When the (110) half-Heusler TiIrAs surface (thickness t = 10.4 Å) is calculated with HISS+SOC, the ionization potential is 4.5 eV.
When the (11-20) surface of MgSnO3 (R3c) (5.3 Å film) is calculated with DFT-LDA, the ionization potential is 6.4 eV.
We ran HSE on the (100) surface of Rb2CdCl2Br2 (I4/mmm) (10.4 Å film) and found that its ionization potential is 6.8 eV.
When the (001) surface of IrAsTe (P21/c) (12.4 Å film) is calculated with LAK, the ionization potential is 4.9 eV.
When the (100) surface of orthorhombic ZnSnN2 (Pna21) (8.8 Å film) is calculated with HSE12s, the ionization potential is 5.6 eV.
We ran GGA-PBEsol on an isolated sheet of Hf3TiS4Se4 and found that its ionization potential is 5.6 eV.
We ran r²SCAN on the (010) WSb2S surface (C2/m) (thickness t = 4.8 Å) and found that its ionization potential is 4.4 eV.
We ran DFT-LDA on the (100) SrSnS2 surface (P21/m) (thickness t = 4.2 Å) and found that its ionization potential is 4.4 eV.
When the (001) surface plane of lithium superoxide (LiO2) (Pa-3) (thickness t = 9.6 Å) is calculated with r²SCAN, the ionization potential is 5.1 eV.
We ran r²SCAN on the (010) FeAs4 surface (C2/m) (thickness t = 11.2 Å) and found that its ionization potential is 5.0 eV.
We ran DFT-LDA on the (100) surface of CsLiCu2Br4 (I222) (9.8 Å film) and found that its ionization potential is 5.7 eV.
When the (11-20) CaAlAsO surface (P63mc) (thickness t = 3.9 Å) is calculated with sX-LDA, the ionization potential is 5.2 eV.
When the (0001) surface plane of bismuth(III) selenide (Bi2Se3) (R-3c) (thickness t = 13.0 Å) is calculated with r²SCAN, the ionization potential is 4.9 eV.
When the (11-20) surface of MgBe2Zn2S5 (R3m) (3.7 Å film) is calculated with GGA-PBEsol, the ionization potential is 6.5 eV.
We ran vdW-DF2 on an isolated sheet of In3GaSe3S (Pmc21) (2L) and found that its ionization potential is 6.0 eV.
We ran r²SCAN on the (110) Ag2GeSiS4 surface (Pmn21) (thickness t = 10.3 Å) and found that its ionization potential is 5.7 eV.
We ran HISS on the (100) surface of MgZn2WN4 (I-42m) (9.4 Å film) and found that its ionization potential is 6.8 eV.
When the (11-20) LaIrSbO6 surface (P312) (thickness t = 10.6 Å) is calculated with HSEsol (remark: doubtful: this k-mesh is coarse for a metal), the ionization potential is 5.6 eV.
When the (100) Zn2NBr surface (Pna21) (thickness t = 15.5 Å) is calculated with HSE, the ionization potential is 6.3 eV.
We ran r²SCAN on the (100) surface plane of iron(II) sulfate (FeSO4) (Pmn21) (thickness t = 8.9 Å) (remark: not the ground state) and found that its ionization potential is 5.3 eV.
We ran GGA-PBEsol on the (001) surface of LaAlO3 (C2/c) (11.3 Å film) and found that its ionization potential is 4.9 eV.
When the (10-10) NaLuO2 surface (R-3m) (thickness t = 3.8 Å) is calculated with r2SCAN+rVV10, the ionization potential is 3.4 eV.
When As incorporated on the Se sublattice (AsSe) (site 1 of 5) in a sheet of Ga8Te3Se5 (dopant: As, 10%) is calculated with GGA-PBEsol (remark: doubtful), the ionization potential is 5.4 eV.
When the (11-20) CoOsF6 surface (R-3) (thickness t = 10.4 Å) is calculated with GGA-PBEsol, the ionization potential is 6.7 eV.
We ran GGA-PBEsol on the (100) surface of Hg5S3Se2 (C2) (9.5 Å film) and found that its ionization potential is 5.7 eV.
When the (010) Pb2FeBiO6 surface (C2/m) (thickness t = 11.3 Å) is calculated with r²SCAN (remark: not the ground state), the ionization potential is 5.8 eV.
We ran r²SCAN on the (001) CsHS2O7 surface (P-1) (thickness t = 8.6 Å) and found that its ionization potential is 7.4 eV.
We ran r²SCAN on the (100) surface plane of strontium lanthanum gallate (SrLaGaO4) (I4mm) (thickness t = 9.6 Å) and found that its ionization potential is 4.6 eV.
We ran GGA-PBEsol on the (0001) hexagonal gadolinia surface (P-3m1) (thickness t = 17.5 Å) and found that its ionization potential is 5.9 eV.
We ran GAM on the (11-20) LuTlS2 surface (R-3m) (thickness t = 3.9 Å) and found that its ionization potential is 5.6 eV.
When the (11-20) Ca3STe2 surface (P-3m1) (thickness t = 6.4 Å) is calculated with SCAN+rVV10, the ionization potential is 4.2 eV.
We ran HSE on the (010) Ba2GeO2Te2 surface (P21/m) (thickness t = 15.9 Å) and found that its ionization potential is 5.2 eV.